{"formula": "tetragonal ZrO2 (P42/nmc) whose cation sites are 6.25% Gd and 6.25% Sc and whose O sites are 3.12% vacant for charge compensation", "case": "fully relaxed, single Zr28Gd2Sc2O62 SQS", "xc": "r²SCAN", "remark": "not checked against measurements; the tetragonal cell is distorted, and is tetragonal only on average", "mean optical permittivity": 4.98}
{"formula": "strontium and tungsten co-doped tetragonal-phase ZrO2 (P42/nmc), at 3.12% and 3.12% of cation sites, respectively", "case": "fully relaxed, single Zr30SrWO64 SQS", "xc": "r²SCAN", "remark": "not checked against measurements", "mean optical permittivity": 5.03}
{"formula": "tetragonal (P42/nmc) HfO2 with Al on 12.5% of the cation sites and compensating vacancies on 3.12% of the O sites, with the dopants clustered on neighbouring sites", "case": "stress-free, Hf28Al4O62 cell", "xc": "r²SCAN+rVV10", "remark": "not checked against measurements; the tetragonal cell is distorted, and is tetragonal only on average", "mean optical permittivity": 4.48}
{"formula": "tetragonal (P42/nmc) ZrO2 with In on 6.25% of the cation sites and Nb on 6.25% of the cation sites", "case": "stress-free, one quasi-random Zr28In2Nb2O64 cell", "xc": "LDA", "remark": "not checked against measurements", "mean optical permittivity": 5.63}
{"formula": "polar orthorhombic (Pca21) ZrO2 with Te on 12.5% of the cation sites", "case": "fully relaxed, single Zr28Te4O64 SQS", "xc": "HSE06", "remark": "not checked against measurements", "mean optical permittivity": 4.89}
{"formula": "tetragonal Hf0.5Zr0.5O2 (P42/nmc) whose cation sites are 3.12% La and 3.12% Gd and whose O sites are 1.56% vacant for charge compensation", "case": "fully relaxed, single Hf15Zr15LaGdO63 SQS", "xc": "HSE06", "remark": "not checked against measurements; the tetragonal cell is distorted, and is tetragonal only on average; the cell is held, and may deform if free", "mean optical permittivity": 4.52}
{"formula": "tetragonal (P42/nmc) Hf0.5Zr0.5O2 with Ca on 3.12% of the cation sites, compensating vacancies on 1.56% of the O sites and uncompensated vacancies on 3.12% of the O sites", "case": "stress-free, one quasi-random Zr16Hf15CaO61 cell", "xc": "LDA", "remark": "not checked against measurements", "mean optical permittivity": 5.87}
{"formula": "polar orthorhombic (Pca21) Hf0.25Zr0.75O2 with Ce on 3.12% of the cation sites", "case": "fully relaxed, single Zr24Hf7CeO64 SQS", "xc": "r²SCAN", "remark": "not checked against measurements", "mean optical permittivity": 5.03}